Computed values

At the rev-vdW-DF2 level, Hf(NEtMe)4 adsorbed on bare C54-TiSi2(001) (0.64 intact molecules per nm²) (remark: the thin slab distorts; the surface is metastable, as it has a lower form) shows a d_min(N_ads-Ti_surf) of 2.13 angstrom. At the rev-vdW-DF2 level, N(CH₃)₂ adsorbed on the N/Ti-terminated TiN(100) surface shows a d_min(N–Ti), adsorbate N to surface Ti of 1.97 angstrom, a length of the longest C-H bond within the adsorbed species of 1.11 angstrom and a C–N bond length in the adsorbate of 1.44 angstrom.